First-principles data

Calculations on V$_\text{Sb}^{×}$ in SbBN$_2$ in P-3m1, no. 164 (supercell size: 32 atoms, reference: pure elements) with DFT-LDA (remark: doubtful: it includes the strain energy of another functional's geometry) yield an energy of formation of 1.26 eV.
With GGA-PBEsol, we obtain for Zn$_2$CdMgSi$_2$O$_8$ in C2/m, no. 12 a direction-averaged hole mass m$_h$ (harmonic mean) of 1.092 m₀ and an E$_{mix}$ (ref. MgZnSiO$_4$ and CdZnSiO$_4$, both Imma) of 15.91 meV per atom.
With SevenNet-l3i5 (machine-learned potential), we obtain for MgK$_2$H$_2$F$_2$ in I4/mmm, no. 139 a formation enthalpy of -1.71 eV per atom.
With GGA-PBE, we obtain for the (001) facet of NiW$_2$ in I4/mmm, no. 139 (8.3 Å thick film) an electronic density of states near the Fermi level (within about 0.2 eV) of 1.052 states/eV per atom.
With MS2, we obtain for a K4ZnPAs(11-20) slab in R3m, no. 160 (11.3 Å thin film) (remark: doubtful: it includes the strain energy of another functional's geometry) a specific surface energy of 0.32 J m⁻².
With DFT-LDA, we obtain for P$_\text{Se}$ (site 3 of 3) in a sheet of MoW$_2$S$_3$Se$_3$ (doped with 11.1% phosphorus) (remark: doubtful: the moment doesn't fit the electron count, so bands are partly filled on this k-mesh) a total spin magnetic moment of the cell of 0.584 Bohr magnetons and a maximum spin magnetic moment on a single atom of 0.077 Bohr magnetons.
Calculations on a neutral W vacancy (next to 1 S and 5 Se) in WSSe in Cm (24-atom cell) with PBE+D3(BJ) yield an average outward breathing displacement of the defect's nearest neighbours of -0.026 Å and a maximum atomic displacement in the host lattice of 0.496 Å.
Calculations on the (11-20) facet of VNbC in P3m1, no. 156 (7.5 Å thick film) with GGA-PBEsol yield a calculated band gap of 0.00 eV.
Calculations on AuCu3Sn4 in P-3m1 with SevenNet-l3i5 (machine-learned potential) yield a formation enthalpy of -0.06 eV per atom.
With MACE-MPA-0+D3(BJ) (machine-learned potential), we obtain for Mg$_7$CaSi$_4$ in P-43m, no. 215 a bulk modulus of 56 GPa.
With GGA-PBEsol, we obtain for As$_\text{Te}$ in a sheet of copper(II) telluride (CuTe) (on 1 of 16 sublattice sites) an electronic density of states near the Fermi level (within about 0.4 eV) of 0.331 states/eV per atom.
With r2SCAN+rVV10, we obtain for the (11-20) facet of Al$_2$NP in P3m1, no. 156 (7.0 Å thick film) a VBM depth below vacuum of 5.49 eV.